Relaxed structures from a DFT study of Sn(NMe2)4 adsorbed on Ge(100)-(2×1), with one H on each dimer atom

They can include metastable forms and reference structures, such as a clean host or a free molecule. Learned potentials proposed many of the starting structures, and made any amorphous part.

A slab (C8Ge56H48N4Sn), relaxed in r2SCAN+rVV10 with the first 32 atoms held:
117
Lattice="11.3135 0 0 0 11.3135 0 0 0 35" pbc="T T F"
H 3.677 0.849 5.007
H 9.331 0.846 5
H 4.808 1.98 5.007
H 10.467 1.982 5
H 0.846 3.674 5
H 6.505 3.677 5.007
H 1.982 4.811 5
H 7.637 4.808 5.007
H 3.674 6.503 5
H 9.334 6.505 5.007
H 4.811 7.639 5
H 10.465 7.637 5.007
H 0.849 9.334 5.007
H 6.503 9.331 5
H 1.98 10.465 5.007
H 7.639 10.467 5
Ge 2.828 0 5.937
Ge 8.485 0 5.937
Ge 0 2.828 5.937
Ge 5.657 2.828 5.937
Ge 2.828 5.657 5.937
Ge 8.485 5.657 5.937
Ge 0 8.485 5.937
Ge 5.657 8.485 5.937
Ge 1.414 1.414 7.352
Ge 7.071 1.414 7.352
Ge 4.243 4.243 7.352
Ge 9.899 4.243 7.352
Ge 1.414 7.071 7.352
Ge 7.071 7.071 7.352
Ge 4.243 9.899 7.352
Ge 9.899 9.899 7.352
Ge 11.289 0.024 8.756
Ge 2.807 2.85 8.758
Ge 8.509 2.804 8.758
Ge 0.023 5.634 8.76
Ge 5.637 5.677 8.757
Ge 2.849 8.464 8.758
Ge 8.464 8.506 8.759
Ge 5.68 11.291 8.76
Ge 4.243 1.414 10.085
Ge 7.074 4.24 10.082
Ge 9.9 7.071 10.085
Ge 1.411 9.903 10.08
Ge 4.244 7.069 10.249
Ge 9.899 1.414 10.258
Ge 1.414 4.239 10.256
Ge 7.074 9.899 10.256
Ge 2.822 0.003 11.443
Ge 5.662 2.826 11.445
Ge 8.488 5.651 11.445
Ge 11.311 8.492 11.443
Ge 0.002 2.825 11.721
Ge 2.833 5.655 11.708
Ge 5.658 8.481 11.708
Ge 8.489 11.312 11.721
Ge 1.493 1.326 13.014
Ge 6.99 1.493 13.009
Ge 4.329 4.16 12.998
Ge 9.82 4.323 13.009
Ge 7.154 6.984 12.998
Ge 1.337 7.156 12.987
Ge 9.988 9.821 13.014
Ge 4.158 9.977 12.986
Ge 5.116 0.522 14.246
Ge 10.791 6.198 14.247
Ge 3.37 2.293 14.252
Ge 7.954 3.36 14.268
Ge 6.188 5.126 14.265
Ge 9.02 7.944 14.252
Ge 2.302 9.012 14.253
Ge 0.538 10.776 14.28
H 5.441 0.132 15.696
H 8.091 0.462 15.718
H 3.046 2.663 15.708
H 8.335 2.978 15.711
H 10.849 3.226 15.721
H 5.808 5.505 15.708
H 11.181 5.872 15.696
H 8.649 8.268 15.708
H 2.69 8.624 15.692
H 0.167 11.147 15.73
H 0.678 2.045 16.385
H 9.271 10.635 16.386
C 0.205 3.01 16.573
H 0.991 3.777 16.563
H 7.539 10.323 16.565
C 8.306 11.11 16.572
H 6.771 1.869 17.306
H 9.448 4.544 17.313
H 0.244 9.233 17.377
H 2.084 11.078 17.375
N 8.305 0.485 17.842
N 10.834 3.011 17.846
C 7.051 1.164 18.106
C 10.155 4.264 18.111
N 0.116 11.201 18.119
C 1.529 0.181 18.231
H 6.235 0.433 18.19
H 10.886 5.081 18.192
C 11.139 9.788 18.232
H 1.705 1.258 18.251
H 10.062 9.61 18.25
Sn 10.028 1.288 18.552
H 7.104 1.722 19.043
H 9.601 4.211 19.051
H 0.256 9.349 19.145
H 1.97 11.063 19.143
N 9.544 1.77 20.465
H 8.131 0.223 20.625
H 11.098 3.174 20.631
C 8.814 0.796 21.254
C 10.52 2.493 21.258
H 9.475 0.084 21.775
H 11.228 1.827 21.777
H 8.217 1.305 22.023
H 10.013 3.09 22.028

A slab (C8Ge56H48N4Sn), relaxed in r2SCAN+rVV10 with the first 32 atoms held:
117
Lattice="11.3135 0 0 0 11.3135 0 0 0 35" pbc="T T F"
H 3.677 0.849 5.007
H 9.331 0.846 5
H 4.808 1.98 5.007
H 10.467 1.982 5
H 0.846 3.674 5
H 6.505 3.677 5.007
H 1.982 4.811 5
H 7.637 4.808 5.007
H 3.674 6.503 5
H 9.334 6.505 5.007
H 4.811 7.639 5
H 10.465 7.637 5.007
H 0.849 9.334 5.007
H 6.503 9.331 5
H 1.98 10.465 5.007
H 7.639 10.467 5
Ge 2.828 0 5.937
Ge 8.485 0 5.937
Ge 0 2.828 5.937
Ge 5.657 2.828 5.937
Ge 2.828 5.657 5.937
Ge 8.485 5.657 5.937
Ge 0 8.485 5.937
Ge 5.657 8.485 5.937
Ge 1.414 1.414 7.352
Ge 7.071 1.414 7.352
Ge 4.243 4.243 7.352
Ge 9.899 4.243 7.352
Ge 1.414 7.071 7.352
Ge 7.071 7.071 7.352
Ge 4.243 9.899 7.352
Ge 9.899 9.899 7.352
Ge 11.292 0.024 8.757
Ge 8.51 2.807 8.758
Ge 2.805 2.851 8.758
Ge 0.022 5.632 8.759
Ge 5.634 5.679 8.757
Ge 2.85 8.465 8.758
Ge 8.465 8.505 8.758
Ge 5.677 11.292 8.759
Ge 4.239 1.415 10.084
Ge 7.073 4.244 10.079
Ge 9.9 7.066 10.085
Ge 1.417 9.905 10.082
Ge 9.905 1.419 10.255
Ge 1.411 4.238 10.258
Ge 4.24 7.069 10.251
Ge 7.073 9.9 10.251
Ge 5.66 2.828 11.438
Ge 8.482 5.654 11.449
Ge 0.009 8.482 11.436
Ge 2.822 0.009 11.454
Ge 8.491 0.003 11.706
Ge 0 2.828 11.732
Ge 2.825 5.654 11.71
Ge 5.657 8.485 11.705
Ge 1.497 1.332 13.037
Ge 6.995 1.498 12.994
Ge 4.328 4.16 12.991
Ge 9.814 4.331 13.015
Ge 7.149 6.992 13
Ge 1.329 7.147 13.001
Ge 9.988 9.815 12.983
Ge 4.163 9.98 12.99
Ge 5.141 0.521 14.249
Ge 9.015 7.965 14.244
Ge 3.39 2.295 14.263
Ge 7.94 3.366 14.264
Ge 6.177 5.133 14.258
Ge 10.775 6.198 14.265
Ge 2.31 9.006 14.253
Ge 0.532 10.755 14.265
H 5.519 0.144 15.693
H 3.08 2.684 15.717
H 8.288 2.979 15.713
H 5.784 5.506 15.7
H 11.132 5.828 15.718
H 8.636 8.371 15.68
H 2.708 8.645 15.694
H 0.133 11.076 15.715
H 0.491 3.671 16.081
H 0.9 1.959 16.25
H 10.517 2.45 16.18
H 2.176 5.984 16.194
C 0.196 2.738 16.568
H 0.43 7.862 16.867
H 8.129 5.137 17.07
H 9.317 6.452 17.136
H 2.314 4.627 17.326
C 2.108 5.697 17.258
C 8.573 5.91 17.721
N 0.804 6.005 17.8
H 2.91 6.233 17.787
C 0.524 7.42 17.874
N 0.228 2.868 18.009
H 7.771 6.616 17.976
H 10.128 1.304 18.343
H 0.518 0.837 18.447
H 10.903 7.606 18.407
H 1.325 7.97 18.39
C 11.123 1.646 18.67
Sn 11.063 4.646 18.867
N 9.162 5.369 18.93
H 7.73 3.794 19.13
C 8.199 4.608 19.707
H 11.096 1.783 19.753
H 7.391 5.267 20.052
H 1.779 3.03 20.379
H 8.673 4.169 20.587
N 0.202 4.346 20.827
C 1.508 3.783 21.121
H 2.308 4.541 21.144
H 10.202 5.847 21.491
C 11.159 5.397 21.763
H 0.597 6.202 21.814
H 1.494 3.297 22.105
H 11.062 4.981 22.775

A slab (C8Ge56H48N4Sn), relaxed in r2SCAN+rVV10 with the first 32 atoms held:
117
Lattice="11.3135 0 0 0 11.3135 0 0 0 35" pbc="T T F"
H 3.677 0.849 5.007
H 9.331 0.846 5
H 4.808 1.98 5.007
H 10.467 1.982 5
H 0.846 3.674 5
H 6.505 3.677 5.007
H 1.982 4.811 5
H 7.637 4.808 5.007
H 3.674 6.503 5
H 9.334 6.505 5.007
H 4.811 7.639 5
H 10.465 7.637 5.007
H 0.849 9.334 5.007
H 6.503 9.331 5
H 1.98 10.465 5.007
H 7.639 10.467 5
Ge 2.828 0 5.937
Ge 8.485 0 5.937
Ge 0 2.828 5.937
Ge 5.657 2.828 5.937
Ge 2.828 5.657 5.937
Ge 8.485 5.657 5.937
Ge 0 8.485 5.937
Ge 5.657 8.485 5.937
Ge 1.414 1.414 7.352
Ge 7.071 1.414 7.352
Ge 4.243 4.243 7.352
Ge 9.899 4.243 7.352
Ge 1.414 7.071 7.352
Ge 7.071 7.071 7.352
Ge 4.243 9.899 7.352
Ge 9.899 9.899 7.352
Ge 11.289 0.027 8.749
Ge 8.502 2.81 8.761
Ge 2.807 2.851 8.752
Ge 0.025 5.635 8.764
Ge 5.642 5.675 8.759
Ge 2.858 8.455 8.76
Ge 8.457 8.503 8.752
Ge 5.675 11.295 8.768
Ge 4.245 1.437 10.093
Ge 7.069 4.244 10.1
Ge 9.875 7.059 10.081
Ge 1.415 9.905 10.061
Ge 9.897 1.414 10.246
Ge 1.437 4.246 10.255
Ge 4.258 7.061 10.26
Ge 7.06 9.877 10.254
Ge 2.832 -0.001 11.425
Ge 11.291 8.499 11.397
Ge 5.641 2.863 11.48
Ge 8.482 5.643 11.479
Ge 0.01 2.835 11.688
Ge 2.873 5.641 11.734
Ge 5.671 8.449 11.747
Ge 8.466 11.306 11.685
Ge 1.325 7.159 12.913
Ge 1.506 1.35 12.965
Ge 6.976 1.482 12.971
Ge 9.837 4.299 13.01
Ge 9.961 9.82 12.969
Ge 4.158 9.976 12.988
Ge 4.381 4.196 13.129
Ge 7.151 6.932 13.086
Ge 5.117 0.521 14.248
Ge 10.834 6.192 14.217
Ge 2.222 9.049 14.156
Ge 0.494 10.822 14.198
Ge 3.345 2.291 14.274
Ge 7.991 3.281 14.255
Ge 9.049 7.948 14.256
Ge 6.268 5.104 14.532
H 8.401 2.744 15.63
H 0.008 5.869 15.64
H 2.461 8.675 15.619
H 5.517 0.105 15.676
H 2.91 2.622 15.71
H 8.71 8.323 15.715
H 0.151 11.159 15.661
H 4.013 6.742 15.753
H 8.913 5.388 16.041
H 5.664 8.352 16.057
H 5.755 2.581 16.46
H 4.14 9.088 16.593
N 4.245 6.955 16.722
H 9.853 4.121 16.838
C 4.857 8.288 16.791
C 9.128 4.933 17.013
H 2.251 7.523 17.227
Sn 6.071 5.377 17.305
H 4.443 1.836 17.381
C 5.274 2.552 17.441
H 2.655 5.801 17.438
C 3.031 6.819 17.534
N 7.92 4.44 17.611
H 9.651 5.696 17.618
N 4.768 3.864 17.803
H 5.282 8.425 17.782
H 8.237 7.138 18.129
H 6.014 2.145 18.15
H 3.278 7.016 18.575
H 7.308 8.514 18.738
C 7.55 7.45 18.917
H 8.85 3.138 18.961
C 8.152 3.989 18.965
N 6.382 6.6 18.958
H 3.345 3.032 19.085
C 4.117 3.813 19.099
H 3.615 4.753 19.326
H 7.223 3.654 19.43
H 8.586 4.768 19.616
H 5.058 8.037 19.847
H 4.796 3.58 19.936
H 8.096 7.407 19.872
C 5.477 7.023 19.994
H 4.648 6.329 20.114
H 6.012 7.053 20.956

A slab (C8Ge56H48N4Sn), relaxed in r2SCAN+rVV10 with the first 32 atoms held:
117
Lattice="11.3135 0 0 0 11.3135 0 0 0 35" pbc="T T F"
H 3.677 0.849 5.007
H 9.331 0.846 5
H 4.808 1.98 5.007
H 10.467 1.982 5
H 0.846 3.674 5
H 6.505 3.677 5.007
H 1.982 4.811 5
H 7.637 4.808 5.007
H 3.674 6.503 5
H 9.334 6.505 5.007
H 4.811 7.639 5
H 10.465 7.637 5.007
H 0.849 9.334 5.007
H 6.503 9.331 5
H 1.98 10.465 5.007
H 7.639 10.467 5
Ge 2.828 0 5.937
Ge 8.485 0 5.937
Ge 0 2.828 5.937
Ge 5.657 2.828 5.937
Ge 2.828 5.657 5.937
Ge 8.485 5.657 5.937
Ge 0 8.485 5.937
Ge 5.657 8.485 5.937
Ge 1.414 1.414 7.352
Ge 7.071 1.414 7.352
Ge 4.243 4.243 7.352
Ge 9.899 4.243 7.352
Ge 1.414 7.071 7.352
Ge 7.071 7.071 7.352
Ge 4.243 9.899 7.352
Ge 9.899 9.899 7.352
Ge 11.29 0.024 8.752
Ge 2.81 2.849 8.759
Ge 8.502 2.809 8.757
Ge 0.025 5.635 8.761
Ge 5.634 5.68 8.757
Ge 2.855 8.457 8.756
Ge 8.46 8.508 8.757
Ge 5.678 11.293 8.764
Ge 4.247 1.423 10.096
Ge 7.066 4.246 10.085
Ge 9.894 7.07 10.08
Ge 1.415 9.897 10.067
Ge 9.896 1.415 10.244
Ge 1.428 4.246 10.256
Ge 4.246 7.066 10.259
Ge 7.065 9.892 10.259
Ge 8.479 5.657 11.446
Ge 11.308 8.494 11.426
Ge 2.833 11.298 11.433
Ge 5.657 2.847 11.468
Ge 8.483 0.001 11.702
Ge 0 2.832 11.693
Ge 2.844 5.655 11.733
Ge 5.659 8.467 11.73
Ge 1.484 1.32 12.966
Ge 7 1.502 12.997
Ge 9.821 4.322 12.984
Ge 7.151 6.963 13.028
Ge 1.325 7.163 12.978
Ge 9.972 9.816 12.986
Ge 4.153 9.966 13.007
Ge 4.359 4.185 13.066
Ge 5.135 0.521 14.238
Ge 3.353 2.263 14.22
Ge 10.773 6.201 14.222
Ge 0.513 10.791 14.242
Ge 7.978 3.355 14.26
Ge 9.014 7.962 14.258
Ge 2.267 9.024 14.253
Ge 6.22 5.144 14.409
H 3.127 5.867 15.336
H 5.9 8.355 15.488
H 5.505 0.184 15.691
H 2.93 2.54 15.682
H 8.409 2.929 15.674
H 11.157 5.824 15.657
H 8.674 8.347 15.704
H 2.597 8.634 15.701
H 0.142 11.18 15.685
H 1.81 4.911 16.064
H 4.659 9.354 16.247
H 5.669 2.771 16.328
C 2.682 5.539 16.278
C 5.479 8.653 16.455
H 3.906 3.97 16.563
H 2.36 6.428 16.819
Sn 6.031 5.738 17.006
H 6.256 9.227 16.989
N 3.679 4.822 17.07
H 8.921 4.796 17.124
N 4.968 7.508 17.168
C 5.899 2.675 17.396
H 9.876 6.274 17.357
H 6.688 1.911 17.469
C 9.025 5.691 17.742
N 7.817 6.474 17.733
H 5.003 2.25 17.89
N 6.338 3.926 17.941
H 8.683 8.374 18.089
H 3.401 8.487 18.168
H 2.336 3.668 18.257
C 3.14 4.404 18.37
C 4.299 7.888 18.39
C 7.951 7.67 18.521
H 7 8.189 18.61
H 9.302 5.361 18.759
H 2.731 5.273 18.884
H 3.941 3.977 18.972
H 3.979 7.008 18.951
H 4.922 8.496 19.068
H 7.704 3.138 19.34
C 6.842 3.821 19.286
H 8.299 7.439 19.543
H 7.169 4.799 19.644
H 6.085 3.437 19.993

The free adsorbate (C8H24N4Sn), relaxed in r2SCAN+rVV10:
37
C8H24N4Sn
Sn 0 0 0
C 1.09 -2.791 -0.229
N 1.397 -1.396 -0.48
C 2.791 -1.091 -0.221
H 1.365 -3.113 0.789
H 1.642 -3.431 -0.93
H 0.025 -2.984 -0.365
H 2.984 -0.025 -0.353
H 3.434 -1.64 -0.922
H 3.108 -1.37 0.797
C 0.104 2.972 -0.433
N 0.79 1.727 -0.722
C 1.363 1.719 -2.054
H -0.374 2.933 0.547
H -0.67 3.216 -1.179
H 0.82 3.805 -0.427
H 2.145 2.485 -2.135
H 1.816 0.751 -2.276
H 0.62 1.932 -2.84
C -1.178 -0.523 2.715
N -0.46 0.458 1.925
C 0.52 1.178 2.715
H -1.769 -0.023 3.494
H -1.863 -1.098 2.09
H -0.508 -1.235 3.225
H 0.019 1.769 3.494
H 1.094 1.865 2.09
H 1.233 0.51 3.225
C -1.719 -1.361 -2.057
N -1.727 -0.79 -0.724
C -2.971 -0.103 -0.435
H -0.751 -1.814 -2.279
H -1.932 -0.617 -2.842
H -2.484 -2.144 -2.138
H -2.932 0.374 0.546
H -3.805 -0.818 -0.43
H -3.215 0.672 -1.179
